Computed values

- the product complex of the gas-phase ligand exchange Ga(C2H5)3 + Si2H6 → GaH(C2H5)2 + CH3CH2SiH2SiH3, singlet: r²SCAN-D4//ωB97X-D3(BJ) (remark: not checked against measurements) ΔH_298 with respect to the isolated reactants -38.2 kJ/mol
- amorphous InGaZnO4, O atom (bonded to 2 Ga and 1 Zn; 3.50 Å from the defect) at an O vacancy holding one H (charge +1; as H on metal; the missing O was bonded to 1 In and 3 Zn; nearest metals Zn at 1.8 Å, Zn at 2.0 Å, In at 2.2 Å, Zn at 2.6 Å and Ga at 3.3 Å): HSE06 on r²SCAN geometries (remark: such values missed their lab check; a learned potential made the glass) ¹⁷O quadrupolar coupling constant C_Q 5.27 MHz
- F_Se substitutional impurity in unsupported 2D penta-PdSe$_2$: rev-vdW-DF2 stable charge state at midgap Fermi level 0.00 e
- initially bare Ru(10-10), after adsorbing 8.7 O per nm², 0.92 nm² cell: r²SCAN+rVV10 (remark: r2SCAN+rVV10's magnetism here may be an artefact) broken back-bond count per simulation cell 0.0
- otherwise H-terminated Si(001)-(2×1) with a top layer of Ge, reaction C2H5* → H* + C2H4(g) (β-hydride elimination; the group's β H atom goes to the Ge atom that bore the alkyl) at the two atoms of one dimer (Ge-C2H5 and Ge-H), 2.36 nm² supercell: RPBE//r²SCAN+rVV10 (remark: not checked against measurements) E$_{rxn}$ to fully separated products 0.93 eV
- gas-phase dissociative ionization e⁻ + WOCl4(PMe3) → WOCl4⁺ + PMe3 + 2 e⁻: B2GP-PLYP-D3(BJ)//ωB97X-D3(BJ) (remark: not checked against measurements) reaction threshold energy from thermochemistry at 0 K 11.62 eV
- alpha-quartz SiO2 (P3221), Nb on Si's site, charge -1, spin 1, about C2 symmetry, nucleus: O with 2 Si at 1.61 to 1.63 Å, 3.4 Å from the atom with the most spin, mean of 2 alike: DD-PBE0 on HSE06 geometries ¹⁷O A$_{iso}$ -0.12 MHz, oxygen-17 anisotropic hyperfine constant b, defined by A∥ = a + 2b -0.35 MHz, e²qQ/h for ¹⁷O -5.55 MHz, local spin population from Voronoi analysis 0.007 electrons
- pristine (11$\bar{2}$0) facet of AlN, neutral Ge atom on Al's site, cell area 1.07 nm²: r²SCAN+rVV10 (remark: this method missed its lab check; the reference has a trapped carrier, so it depends on that one's depth) segregation energy from the fifth atomic layer to the top atomic layer (negative if favourable) -2.30 eV, segregation energy from the fifth atomic layer to the second atomic layer (negative if favourable) -0.70 eV, segregation energy from the fifth atomic layer to the third atomic layer (negative if favourable) -0.51 eV, segregation energy from the fifth atomic layer to the fourth atomic layer (negative if favourable) -0.21 eV